* Li₂La₃CmSb₂O₁₂ (P1): r²SCAN shifted to the HSE06 gap long-wavelength refractive index 1.97, electronic dielectric constant 3.87, refractive index n (λ = 589 nm) 2.00, optical anisotropy Δn in the long-wavelength limit 0.027, optical birefringence at 589 nm 0.028, Abbe no. 48
* C10H8N2S2 (P21/c): r²SCAN+rVV10 shifted to the HSE06 gap long-wavelength refractive index 1.96, electronic dielectric constant 3.85, refractive index n (λ = 589 nm) 2.05, optical anisotropy Δn in the long-wavelength limit 0.641, optical birefringence at 589 nm 0.763, Abbe no. 14
* strontium calcium gold phosphide (SrCaAuP) (F4̄3m): r²SCAN shifted to the HSE06 gap long-wavelength refractive index 4.53, electronic dielectric constant 20.6, refractive index n (λ = 589 nm) 3.01, direct absorption onset at α = 1 μm⁻¹ 1.01 eV, calculated optical absorption onset relative to E_g 0.22 eV, direct absorption onset at α = 10 μm⁻¹ 1.16 eV
* CaLaAgSe₂S (Cmcm): r²SCAN+rVV10 shifted to the HSE06 gap long-wavelength refractive index 2.60, electronic dielectric constant 6.77, refractive index n (λ = 589 nm) 2.83, optical anisotropy Δn in the long-wavelength limit 0.060, optical birefringence at 589 nm 0.088, direct absorption onset at α = 1 μm⁻¹ 2.70 eV
* LuP₃O₉ (Cc): r²SCAN shifted to the HSE06 gap long-wavelength refractive index 1.56, electronic dielectric constant 2.45, refractive index n (λ = 589 nm) 1.58, optical anisotropy Δn in the long-wavelength limit 0.014, optical birefringence at 589 nm 0.014, Abbe no. 79
* C₁₅H₁₄N₄O (P2₁): r²SCAN+rVV10 shifted to the HSE06 gap long-wavelength refractive index 1.83, electronic dielectric constant 3.33, refractive index n (λ = 589 nm) 1.92, optical anisotropy Δn in the long-wavelength limit 0.367, optical birefringence at 589 nm 0.499, Abbe no. 9.5
* RbSrNbSe4 (P21/m): r²SCAN+rVV10 shifted to the HSE06 gap long-wavelength refractive index 2.35, electronic dielectric constant 5.53, refractive index n (λ = 589 nm) 2.59, optical anisotropy Δn in the long-wavelength limit 0.084, optical birefringence at 589 nm 0.141, direct absorption onset at α = 1 μm⁻¹ 2.72 eV
* RbLi3Te2 (C2/m): r²SCAN+rVV10 shifted to the HSE06 gap long-wavelength refractive index 2.13, electronic dielectric constant 4.55, refractive index n (λ = 589 nm) 2.26, optical anisotropy Δn in the long-wavelength limit 0.014, optical birefringence at 589 nm 0.021, Abbe no. 12
* K2AgAcF8 (P-1): r²SCAN shifted to the HSE06 gap long-wavelength refractive index 1.57, electronic dielectric constant 2.47, refractive index n (λ = 589 nm) 1.61, optical anisotropy Δn in the long-wavelength limit 0.210, optical birefringence at 589 nm 0.253, Abbe no. 16
* C₁₂H₁₅Cl₃ (P1̄): r²SCAN+rVV10 shifted to the HSE06 gap long-wavelength refractive index 1.78, electronic dielectric constant 3.15, refractive index n (λ = 589 nm) 1.82, optical anisotropy Δn in the long-wavelength limit 0.168, optical birefringence at 589 nm 0.201, Abbe no. 24
* cesium titanium bromide (Cs₃Ti₂Br₉) (Cmc2₁): r²SCAN+U+rVV10 shifted to the HSE06 gap long-wavelength refractive index 1.89, electronic dielectric constant 3.58, refractive index n (λ = 589 nm) 1.96, optical anisotropy Δn in the long-wavelength limit 0.022, optical birefringence at 589 nm 0.036, direct absorption onset at α = 1 μm⁻¹ 2.48 eV
* strontium calcium tin hydride (SrCa₂SnH₂) (Cmcm): r²SCAN shifted to the HSE06 gap long-wavelength refractive index 3.36, electronic dielectric constant 11.3, refractive index n (λ = 589 nm) 3.75, optical anisotropy Δn in the long-wavelength limit 0.153, optical birefringence at 589 nm 0.116, direct absorption onset at α = 1 μm⁻¹ 1.19 eV
* C₄H₇BrINS₂ (Cc): r²SCAN+rVV10 shifted to the HSE06 gap long-wavelength refractive index 2.03, electronic dielectric constant 4.12, refractive index n (λ = 589 nm) 2.13, optical anisotropy Δn in the long-wavelength limit 0.293, optical birefringence at 589 nm 0.380, Abbe no. 13
* C₁₅H₈BrCl₂FO (Pc): r²SCAN+rVV10 shifted to the HSE06 gap long-wavelength refractive index 1.86, electronic dielectric constant 3.46, refractive index n (λ = 589 nm) 1.96, optical anisotropy Δn in the long-wavelength limit 0.205, optical birefringence at 589 nm 0.322, Abbe no. 9.8
* C3H6KO7P (P212121): r²SCAN+rVV10 shifted to the HSE06 gap long-wavelength refractive index 1.52, electronic dielectric constant 2.30, refractive index n (λ = 589 nm) 1.53, optical anisotropy Δn in the long-wavelength limit 0.059, optical birefringence at 589 nm 0.062, Abbe no. 78
* Ca(OH)Cl (P6₃mc): r²SCAN shifted to the HSE06 gap long-wavelength refractive index 1.67, electronic dielectric constant 2.79, refractive index n (λ = 589 nm) 1.69, optical anisotropy Δn in the long-wavelength limit 0.005, optical birefringence at 589 nm 0.006, Abbe no. 52
* potassium dysprosium thulium oxide (K₃Dy₂TmO₆) (C2/m): r²SCAN shifted to the HSE06 gap long-wavelength refractive index 1.80, electronic dielectric constant 3.25, refractive index n (λ = 589 nm) 1.83, optical anisotropy Δn in the long-wavelength limit 0.070, optical birefringence at 589 nm 0.075, Abbe no. 43
* TeSe₂ (P2₁/c): r²SCAN+rVV10 shifted to the HSE06 gap long-wavelength refractive index 3.45, electronic dielectric constant 11.9, refractive index n (λ = 589 nm) 4.53, optical anisotropy Δn in the long-wavelength limit 0.711, optical birefringence at 589 nm 0.817, direct absorption onset at α = 1 μm⁻¹ 1.60 eV
* Rb₂HfBr₄F₂ (C2/m): r²SCAN+rVV10 shifted to the HSE06 gap long-wavelength refractive index 1.76, electronic dielectric constant 3.10, refractive index n (λ = 589 nm) 1.80, optical anisotropy Δn in the long-wavelength limit 0.142, optical birefringence at 589 nm 0.164, Abbe no. 31
* PbFCl-type LaSeF: r²SCAN shifted to the HSE06 gap long-wavelength refractive index 2.43, electronic dielectric constant 5.88, refractive index n (λ = 589 nm) 2.59, optical anisotropy Δn in the long-wavelength limit 0.161, optical birefringence at 589 nm 0.231, direct absorption onset at α = 1 μm⁻¹ 2.68 eV
* Fr2PtH2 (I4/mmm): r²SCAN+rVV10 shifted to the HSE06 gap long-wavelength refractive index 2.32, electronic dielectric constant 5.36, refractive index n (λ = 589 nm) 2.93, optical anisotropy Δn in the long-wavelength limit 0.201, optical birefringence at 589 nm 0.869, direct absorption onset at α = 1 μm⁻¹ 2.07 eV
* C10H24Ga2I6P2 (P-1): r²SCAN+rVV10 shifted to the HSE06 gap long-wavelength refractive index 1.86, electronic dielectric constant 3.46, refractive index n (λ = 589 nm) 1.91, optical anisotropy Δn in the long-wavelength limit 0.097, optical birefringence at 589 nm 0.112, Abbe no. 24
* barium palladium oxide (BaPdO₃) (P6₃mc): r²SCAN shifted to the HSE06 gap long-wavelength refractive index 2.30, electronic dielectric constant 5.30, refractive index n (λ = 589 nm) 2.41, optical anisotropy Δn in the long-wavelength limit 0.283, optical birefringence at 589 nm 0.319, Abbe no. 15
* BaTeS₂O₈ (C2/m): r²SCAN shifted to the HSE06 gap long-wavelength refractive index 1.82, electronic dielectric constant 3.32, refractive index n (λ = 589 nm) 1.86, optical anisotropy Δn in the long-wavelength limit 0.168, optical birefringence at 589 nm 0.182, Abbe no. 30
* Si (Pbam): r²SCAN shifted to the HSE06 gap long-wavelength refractive index 3.36, electronic dielectric constant 11.3, refractive index n (λ = 589 nm) 3.91, optical anisotropy Δn in the long-wavelength limit 0.106, optical birefringence at 589 nm 0.273, direct absorption onset at α = 1 μm⁻¹ 2.13 eV; vs experiment: Si (Fd-3m): refractive index = 3.4 (infrared), electronic permittivity = 11.9 (optical frequency)
* zinc iron iridium oxide (ZnFeIrO₆) (P3̄1c): r²SCAN+U shifted to the HSE06 gap long-wavelength refractive index 3.57, electronic dielectric constant 12.7, refractive index n (λ = 589 nm) 4.34, optical anisotropy Δn in the long-wavelength limit 0.756, optical birefringence at 589 nm 1.559, direct absorption onset at α = 1 μm⁻¹ 1.43 eV
* ordered Na₀.₂₅Li₀.₇₅NiF₃ (Im3̄): r²SCAN+U shifted to the HSE06 gap long-wavelength refractive index 1.49, electronic dielectric constant 2.23, refractive index n (λ = 589 nm) 1.50, Abbe no. 70, direct absorption onset at α = 1 μm⁻¹ 6.56 eV, calculated optical absorption onset relative to E_g 0.20 eV
* Hf₂ON₂ (P1): r²SCAN shifted to the HSE06 gap long-wavelength refractive index 2.48, electronic dielectric constant 6.14, refractive index n (λ = 589 nm) 2.58, optical anisotropy Δn in the long-wavelength limit 0.042, optical birefringence at 589 nm 0.049, Abbe no. 20
* Rb2NaAlH6 (Fm-3m): r²SCAN shifted to the HSE06 gap long-wavelength refractive index 1.76, electronic dielectric constant 3.09, refractive index n (λ = 589 nm) 1.80, Abbe no. 26, direct absorption onset at α = 1 μm⁻¹ 4.90 eV, calculated optical absorption onset relative to E_g 1.59 eV
* Ac2MgMnS5 (Cmc21): r²SCAN shifted to the HSE06 gap long-wavelength refractive index 2.41, electronic dielectric constant 5.81, refractive index n (λ = 589 nm) 2.53, optical anisotropy Δn in the long-wavelength limit 0.034, optical birefringence at 589 nm 0.033, direct absorption onset at α = 1 μm⁻¹ 3.16 eV
* Li3CrH7 (Cm): r²SCAN shifted to the HSE06 gap long-wavelength refractive index 1.96, electronic dielectric constant 3.86, refractive index n (λ = 589 nm) 2.03, optical anisotropy Δn in the long-wavelength limit 0.091, optical birefringence at 589 nm 0.097, Abbe no. 22
* C₃H₄N₄ (P1̄): r²SCAN+rVV10 shifted to the HSE06 gap long-wavelength refractive index 1.81, electronic dielectric constant 3.27, refractive index n (λ = 589 nm) 1.86, optical anisotropy Δn in the long-wavelength limit 0.532, optical birefringence at 589 nm 0.585, Abbe no. 19